DFT results

amorphous gallium zinc oxide with an atomic Ga:Zn ratio of 1:2, O atom (neighbours Zn at 1.95 Å (which has 3 O), Zn at 1.99 Å (4 O), Ga at 2.06 Å (5 O), Zn at 2.11 Å (5 O); 2.63 Å from the defect) at an O vacancy (charge +2; the missing O was bonded to 4 Zn; nearest metals Zn at 2.2 Å, Zn at 2.6 Å, Zn at 2.8 Å, Ga at 3.1 Å and Zn at 3.3 Å), broadening = 1 eV, energy calibrated to expt. ZnO peak; LAK with a full core hole on r²SCAN geometries (remark: not checked against measurements; a learned potential made the glass; includes a lasting rearrangement of the glass); peak cross-section of the O K-edge absorption (1st of 3 peaks): 1.15 Mb; peak cross-section of the O K-edge absorption (2nd of 3 peaks): 0.67 Mb; peak cross-section of the O K-edge absorption (3rd of 3 peaks): 0.42 Mb
a-InGaZnO (In:Ga:Zn = 2:3:1), O atom (neighbours Ga at 1.95 Å (which has 5 O), In at 2.18 Å (6 O), In at 2.18 Å (6 O), In at 2.32 Å (5 O)), pristine, quenched model 4, 1 eV broadening, energies calibrated against the measured ZnO peak; r²SCAN with half a core hole (remark: not checked against measurements; a learned potential made the glass); peak cross-section of the O K-edge absorption (1st of 4 peaks): 0.80 Mb; peak cross-section of the O K-edge absorption (2nd of 4 peaks): 1.07 Mb; peak cross-section of the O K-edge absorption (3rd of 4 peaks): 1.21 Mb; peak cross-section of the O K-edge absorption (4th of 4 peaks): 0.43 Mb
amorphous indium zinc oxide with an atomic In:Zn ratio of 1:3, O atom (neighbours Zn at 1.94 Å (which has 4 O), Zn at 1.95 Å (5 O), Zn at 1.96 Å (4 O), Zn at 2.04 Å (4 O)), pristine, quenched model 7, 1 eV broadening, energies calibrated against the measured ZnO peak; LAK with a full core hole on r²SCAN geometries (remark: not checked against measurements; a learned potential made the glass); peak cross-section of the O K-edge absorption (1st of 4 peaks): 0.89 Mb; peak cross-section of the O K-edge absorption (2nd of 4 peaks): 0.89 Mb; peak cross-section of the O K-edge absorption (3rd of 4 peaks): 0.58 Mb; peak cross-section of the O K-edge absorption (4th of 4 peaks): 0.40 Mb
a-InGaZnO (In:Ga:Zn = 1:1:2), O atom (neighbours Zn at 1.95 Å (which has 4 O), In at 2.12 Å (6 O), In at 2.14 Å (5 O), In at 2.29 Å (6 O)), pristine, quenched model 7, 1 eV broadening, energies calibrated against the measured ZnO peak; r²SCAN with a full core hole (remark: not checked against measurements; a learned potential made the glass); peak cross-section of the O K-edge absorption (1st of 3 peaks): 0.85 Mb; peak cross-section of the O K-edge absorption (2nd of 3 peaks): 0.80 Mb; peak cross-section of the O K-edge absorption (3rd of 3 peaks): 0.64 Mb